DFT results

AuTi4C2As in P-6m2, #187, Ag_Au center, 1 of 4 replaced by r²SCAN → lattice constant a 3.127 Å, lattice constant c 12.85 Å, mean distance from the doped site to its 12 nearest neighbours 3.004 Å, change in volume per atom 0.168 %